First-principles data

compound	symmetry	case	functional	remark	result
amorphous In-Ga-Zn oxide (In:Ga:Zn = 2:3:1)	-	O atom (neighbours Ga at 1.82 Å (which has 4 O), Ga at 1.93 Å (5 O), In at 2.19 Å (5 O), Zn at 2.31 Å (5 O); 2.58 Å from the defect) at an O vacancy (charge +2; the missing O was bonded to 2 In, 1 Ga and 1 Zn; nearest metals In at 2.3 Å, Zn at 2.3 Å, In at 2.9 Å, Ga at 2.9 Å and Ga at 3.4 Å)	DFT (r2SCAN)	not checked against measurements; a learned potential made the glass; without the cell's charged background, about 0.2 eV higher per unit of positive charge; with the core hole its sign may differ	ΔE_B(O 1s, initial state) with respect to the pristine-film O average -0.09 eV; ΔE_B(O 1s, initial state) with respect to the same site in the defect-free cell 0.54 eV
clean α-Al2O3(0001) slab	-	P atom (bonded to 3 Cl, and to Al of the surface) of intact adsorbed PCl3, at a coverage of 0.73/nm²	PBEsol ΔSCF on r2SCAN+rVV10 geometries	not checked against measurements; at best metastable, as a reacted form is lower; less sure, as electrons probably drifted into a level that the hole pulls down	ΔBE(P 2p3/2) vs. gas-phase PCl3 (reference P bonded to 3 Cl) -0.49 eV
5-atom Mn cluster on θ-TaN(0001) with a full layer of NH in the sites of the next N	-	lowest-energy flat-lying configuration	DFT (PBEsol)	an idealized termination; the flat form isn't level	shortest Mn-Mn internuclear distance in the cluster 2.29 angstrom; shortest distance to a surface N atom 1.90 angstrom; cluster net charge from Bader analysis 2.85 e; cluster net spin magnetic moment from Hirshfeld analysis 0.5 μ_B; binding energy of the cluster to the surface, relative to the free cluster in the same frozen geometry (positive if bound) 7.42 eV
TeO2 with an amorphous structure	-	reaction Te-O + HF → Te-F + H-O of one molecule with one Te-O bond, for cleavage of one 2.13 Å bond selected for a low transition-state energy, where the attacked Te has 4 O neighbors and the departing O has 2 Te neighbors, with an Te–O–Te angle of 112°	PBE0-D3(BJ) on r2SCAN+rVV10 geometries	a learned potential made the glass; the molecule splits at another bond first	calculated product-state energy gap of the cell at the Gamma point 4.64 eV
zinc-blende GaP	F-43m	Mg on Ga's site next to O on P's site, in its lowest form at each charge	hybrid DFT (HSE06)	not checked against measurements	(0/-1) defect level above the top of the valence band 1.65 eV; rate of change with pressure of E_T − E_V for the (0/-1) level 36 meV/GPa; pressure coefficient of the (0/-1) transition level relative to the conduction band, as depth below the CBM -55 meV/GPa
fluorinated wurtzite-phase ZnO(10-10) carrying 11.9 F/nm²	-	surface Zn atom (bonded to 2 F and O, and to 2 F of the adsorbate; 2.6 Å below the adsorbate-free surface's top heavy atom) beside reacted MoF6 (split into F5MoO (with O from the slab, on Zn) and F (on Zn)), at a coverage of 0.75/nm²	HSE06 ΔSCF on r2SCAN+rVV10 geometries	its lab check passed, but had no case like this; the surface is metastable, as it has a lower form; other products may be lower	ΔE_B(Zn 2p3/2) relative to the substrate line 1.07 eV
hydroxylated ZrO2 (monoclinic) (-111), 4.5 bridging OH/nm^2	-	reaction (O)2Zr(NEtMe)2* + H2O → (O)2Zr(NEtMe)(OH)* + HNEtMe (co-reactant's ligand exchange; following O-H* + Zr(NEtMe)4 → O-Zr(NEtMe)3* + HNEtMe and then O-H* + O-Zr(NEtMe)3* → (O)2Zr(NEtMe)2* + HNEtMe; the grafted Zr is bonded to four O of the surface), surface cell area 1.33 nm²	r2SCAN+rVV10	not checked against measurements; the reference surface relaxed to a lower form	energy change from the separated reactants to the separated products, at the energetically preferred site found -0.62 eV
TMS-functionalized α-cristobalite SiO2(101) with 2.4 O-TMS and 2.4 OH per nm²	-	Ti atom (bonded to 4 F, and to O of the surface) of intact adsorbed TiF4, at a coverage of 0.61/nm²	r2SCAN on r2SCAN+rVV10 geometries	one of several forms of this termination; less sure, as electrons probably drifted into a level that the hole pulls down	QTAIM charge of Ti in the presence of the core hole, including the hole's charge 2.20 e; Bader electron gain ΔN of the adsorbate in response to core ionization (overestimates the transferred charge) 0.63
the reaction MoH2Cp2* + H* → MoH2(Cp)* + CpH* on Mo/Si-terminated tetragonal MoSi2(110)	-	-	r2SCAN+rVV10//rev-vdW-DF2	the same calculation in rev-vdW-DF2 missed its lab check; only an estimate, as no saddle converged	activation energy relative to the separately adsorbed reactants 0.95 eV
MgZn7Se8	F-43m	Re on Zn's site, an ordered alloy, on the 4b site with 4 Se neighbours at a mean 2.47 Å	r2SCAN with HSE06 band edges	spin-orbit coupling matters here, and is left out; less sure for a partly filled d or f shell; a charge may not be stable; an unsure finite-size correction; the host's gap may be too narrow	(+3/+2) defect level above the top of the valence band 0.22 eV; (+3/+2) defect level below the bottom of the conduction band 2.28 eV
4H-carborundum	-	complex of C-site Cl and Si-site P, 4H polytype, charge +1, spin 1/2, on the hexagonal site of C and the hexagonal site of Si, about Cs symmetry, nucleus: Si with 4 C at 1.89 to 1.90 Å, 2.65 Å from the atom with the most spin	hybrid DFT (HSE06)	-	N↑ − N↓ in the atom's Voronoi cell 0.055 electrons; p-orbital spin population in the atom's PAW sphere 0.001 electrons; d-orbital spin population in the atom's PAW sphere 0.014 electrons
a bilayer of PtSSe (Se-Pt-S from the bottom) on ZrS2 sliding from AbC AbC to AbC BcA stacking	-	sites lettered from the bottom, anions in capitals, strained to a common lattice	r2SCAN+rVV10	not checked against measurements	lattice parameter a 3.640 angstrom; isotropic in-plane strain imposed on the ZrS2 layer -1.01 %; in-plane biaxial strain of the PtSSe (Se-Pt-S, bottom to top) layer 0.92 %; absolute vacuum-level offset across a lone PtSSe layer on this lattice 0.736 V; change in the electrostatic potential step (top vacuum minus bottom vacuum) 25.9 mV; switchable 2D polarization (half the absolute change in out-of-plane dipole moment per unit area) 0.115 pC/m
clean Cu2O(111)	-	N atom (in C8H21N2Si; bonded to 2 C and Si) of reacted SiH2(NEt2)2 (split into C8H21N2Si (on Cu and O) and H (on Cu)), at a coverage of 0.81/nm²	HSE06 ΔSCF on r2SCAN+rVV10 geometries	not checked against measurements; another termination may be more stable; the surface is metastable, as it has a lower form; includes a rearrangement of the slab; other products may be lower	shift in N 1s binding energy relative to N bonded to 2 C and Si in the gas-phase SiH2(NEt2)2 molecule 0.43 eV
tetragonal strontium titanium oxide	I4/mcm, tetragonal	Ti-site Cr, charge 0, spin 1, about C1 symmetry, nucleus: O with 1 Cr at 1.80 Å, 1 Ti at 2.14 Å and 4 Sr at 2.71 to 2.80 Å, 1.8 Å from the atom with the most spin	DD-PBE0 on HSE06 geometries	some of the distortion may be the host's own	isotropic part of the ¹⁷O hyperfine tensor 2.33 MHz; anisotropic ¹⁷O hyperfine coupling constant b (A∥ = a + 2b) -7.02 MHz; nuclear quadrupole coupling constant of ¹⁷O 3.30 MHz; N↑ − N↓ in the atom's Voronoi cell -0.007 electrons
hexagonal Ru (elemental ruthenium)	P6_3/mmc, hexagonal	random substitution of ruthenium by iridium, 25.0 defects per 100 lattice sites	DFT (PBEsol)	-	r.m.s. atomic displacement √⟨u²⟩ relative to the lattice sites 0.02 angstrom; maximum principal strain across cells, referenced to the volume-matched perfect crystal, with an uncertainty of up to 2 percentage points 0.2 %
gas-phase ion-pair formation e⁻ + Ru(NH2)(hfac)(CO)2 → Ru(NH2)(hfac)(CO)⁻ + CO⁺ + e⁻	-	hfac: hexafluoroacetylacetonato	B2GP-PLYP-D3(BJ)//ωB97X-D3(BJ)	not checked against measurements	thermodynamic threshold energy at 0 K 13.20 eV
Mo(110)-(2×1) with 0.5 ML of O in threefold hollow sites	-	surface Mo atom (bonded to 2 O and 10 Mo, and to Cl of the adsorbate; 1.1 Å below the adsorbate-free surface's top heavy atom; one of 2 alike) beside intact adsorbed WCl5, at a coverage of 0.89/nm²	r2SCAN on r2SCAN+rVV10 geometries	partly dissociated, with a bond stretched by over 18%; at best metastable, as a reacted form is lower; may include a change of magnetic state	QTAIM charge of Mo in the presence of the core hole, including the hole's charge 0.23 e
the reaction Si2H6* → 2 SiH3* on Co/Si-terminated CoSi(100) precovered with 1.9 (EtCp) per nm²	-	1.56 nm² cell	harmonic transition-state theory on r2SCAN+rVV10//rev-vdW-DF2	the same calculation in rev-vdW-DF2 missed its lab check on clean surfaces' barriers; the barrier may be too high, as the path starts above the reactants' lowest state; a lower path, on which other bonds change too, may exist; the slab's lower magnetic state isn't used	log10 of the reverse rate coefficient in s⁻¹ per surface site at 300 °C, for unit coverages of the reacting species -3.4; common logarithm of the reaction probability per surface collision from the gas phase at 300 °C, layer blocking not included 0.0
Cr/Ag(111) (single adatom)	-	-	DFT (PBEsol)	the same calculation in r2SCAN+rVV10 missed its lab check on metal adatoms	ΔE_ads from the free atom (negative = exothermic) -2.131 eV
a single Ga adatom on Si(100)-(2×1), with one Cl on each dimer atom	-	-	r2SCAN+rVV10	may depend on the cell and k-mesh	nearest Cl neighbor distance in the transition-state geometry of the most favorable hop 2.58 angstrom; saddle-point height over the outermost atom of the clean surface, lowest-energy hopping path 1.55 angstrom; Bader charge at the saddle point of the lowest-barrier hop 0.75 e; magnitude of the adatom's Hirshfeld magnetic moment (spin only) at the easiest hop's transition state 0.00 μ_B
amorphous InGaZnO4 with 6.9 OH/nm²	-	band of the Ga-O stretch of OH bonded to Ga and Ti (one mode per cell) at the reacting site after the step O-H* + TiCl4 → O-TiCl3* + HCl, 1.2 nm² supercell	DFT (PBEsol)	such values missed their lab check in r2SCAN+rVV10; one small patch, and a learned potential made the glass; the product may have lower forms	harmonic frequency 473 cm^-1
amorphous ZrO2 on amorphous Al2O3	-	Al atom (bonded to 1 H at 1.64 Å and 4 O at 1.82 to 1.92 Å; bonded to the added H; 2.5 Å into the amorphous Al2O3 from the interface) at interstitial H (charge -1; 3.1 Å into the amorphous Al2O3 from the interface) in a stack	HSE06 ΔSCF	atoms' shifts narrowly missed their lab check; one small model of the interface; includes a wider rearrangement of the stack; the frozen core made Al's shifts 12% off in test molecules	core-level shift (CLS) of Al 2p from its mean binding energy inside the pristine (defect-free) amorphous Al2O3 -0.88 eV
amorphous indium gallium oxide with an atomic In:Ga ratio of 2:1	-	O atom (neighbours In at 2.08 Å (which has 5 O), In at 2.15 Å (5 O), In at 2.24 Å (6 O)), pristine, quenched model 4	r2SCAN ΔSCF	not checked against measurements; a learned potential made the glass	oxygen 1s core-level binding energy minus its mean value in the film without defects -0.54 eV
amorphous indium zinc oxide with an atomic In:Zn ratio of 1:5	-	Zn atom (bonded to 5 O; to 4 O without the defect; 2.91 Å from the defect) at an O vacancy (charge +2; the missing O was bonded to 4 Zn; nearest metals Zn at 1.7 Å, Zn at 2.4 Å, Zn at 2.7 Å, Zn at 2.9 Å and In at 3.1 Å)	DFT (r2SCAN)	not checked against measurements; a learned potential made the glass; includes a lasting rearrangement of the glass; without the cell's charged background, about 0.2 eV higher per unit of positive charge; with the core hole its sign may differ	ΔE_B(Zn 1s, initial state) with respect to the pristine-film Zn average 0.21 eV; ΔE_B(Zn 1s, initial state) with respect to the same site in the defect-free cell -0.27 eV
Ti on Si's site with added H near the interface of nitrided SiO2 on the polar faces of 4H-SiC	-	3.1 Å from interface 1 into the 4H-SiC, Si-face (0001) 4H-SiC in contact with nitrided SiO2	DFT (r2SCAN)	one site in one model; its depth differs with its charge; not checked against measurements	reaction energy ΔE for passivation with H2 molecules as the atom reservoir (ΔE < 0 if exothermic, E_F at midgap in 4H-SiC) 0.03 eV
clean β-Si3N4(0001) slab	-	N atom (in C8H21N2Si; bonded to 2 C and Si, and to Si of the surface) of reacted SiH2(NEt2)2 (split into C8H21N2Si (on N and Si) and H (on Si)), at a coverage of 0.67/nm²	r2SCAN ΔSCF on r2SCAN+rVV10 geometries	its lab check passed, but had no case like this; the surface is metastable, as it has a lower form; other products may be lower	N 1s core ionization energy (relative to the vacuum level of the surface with no adsorbate, calibrated using one experimental peak) 405.90 eV; ΔE_B(N 1s) relative to the substrate line 3.27 eV; initial-state contribution to the substrate-referenced nitrogen 1s binding-energy shift 3.19 eV; relaxation contribution to the N 1s chemical shift with respect to the substrate peak 0.08 eV
surface reaction Zr(C2H4)Cl3* → ZrCl3* + C2H4* over Al-terminated D0_23-ZrAl3(110)	-	-	rev-vdW-DF2	this method puts whole depositions too far uphill	ΔE_r (each adsorbed species calculated separately) 0.56 eV
a Si dangling bond (backed by three Si) near the interface of HfO2 on Si(001)	-	0.6 Å into the Si from interface 1, the upper (001) face of Si against HfO2, total charge 0, reaction: Si-H + HF → Si-F + H2	hybrid DFT (HSE06)	one path at one site in one model; an end point may not be fully relaxed; the path dips below its end; not checked against measurements	reaction energy, ΔE -0.38 eV
reaction Rh(PF3)* → Rh* + PF3* on Al/Rh-terminated RhAl(110) precovered with 11.9 Al per nm²	-	1.01 nm² surface supercell	harmonic transition-state theory on RPBE//rev-vdW-DF2	-	log10 k_fwd (s⁻¹) at 200 °C 7.1; log10 k_fwd (s⁻¹) at 300 °C 8.2; log10 k_fwd (s⁻¹) at 400 °C 9.0; log10 of the reverse rate coefficient in s⁻¹ per surface site at 300 °C, for unit coverages of the reacting species 12.4
amorphous indium zinc oxide with an atomic In:Zn ratio of 1:1	-	O atom (bonded to 2 In and 2 Zn; 3.52 Å from the defect) at interstitial H (charge -1; as H on metal; nearest metals Zn at 1.7 Å, In at 1.9 Å, Zn at 2.9 Å, Zn at 3.3 Å and Zn at 3.4 Å)	DFT (r2SCAN)	such values missed their lab check; a learned potential made the glass; usually not the lowest form at this charge; includes a lasting rearrangement of the glass	NQCC C_Q for ¹⁷O -3.48 MHz; asymmetry η_Q of the quadrupole coupling tensor 0.31
bare Nb(110)	-	ordered monolayer of the carboxylic acid C11H5F17O2 (R-COOH → RCOO* + ½ H2, R = 1H,1H,2H,2H-perfluorodecyl), 3.26 molecules per nm², 1 per cell	BEEF-vdW on rev-vdW-DF2 geometries	not checked against measurements	WF of the uncoated surface 4.68 eV
the reaction SiH2I2* → SiHI2* + H* on Ni-terminated δ-Ni2Si(100) (axes b < a < c) precovered with 13.4 Si per nm²	-	1.05 nm² cell	harmonic transition-state theory on r2SCAN+rVV10//rev-vdW-DF2	the same calculation in rev-vdW-DF2 missed its lab check on clean surfaces' barriers; the surface itself rearranges	log10 k_fwd (s⁻¹) at 200 °C 9.9; log10 k_fwd (s⁻¹) at 300 °C 10.4; log10 k_fwd (s⁻¹) at 400 °C 10.8; log10 of the reverse rate coefficient in s⁻¹ per surface site at 300 °C, for unit coverages of the reacting species -6.2; common logarithm of the reaction probability per molecule striking the surface from the gas at 300 °C -1.2